* CuPd(110) on ZnGa2O4(001) (spinel structure): r2SCAN+rVV10 interface distance d_int 1.67 angstrom
* Sb(0001) on top of MgO(110) (rock salt structure): r2SCAN+rVV10 interface distance d_int 2.59 angstrom